Calculated properties

Within DFT-PBEsol, ordered Cd0.25Hg0.25Zn0.5S in #156 (P3m1 order with 20% unlike pairs) is found to have a computed band gap of 0.6 eV.